| Compound | Space group | Method | Remark | ΔH_mix relative to Y2Sc3InN6 (C2/m) and Y2Al3InN6 (C2/m) [meV/atom] |
|---|---|---|---|---|
| Y2Sc2AlInN6 | Cm | r2SCAN+rVV10 | doubtful: it includes the strain energy of another functional's geometry | 42.81 |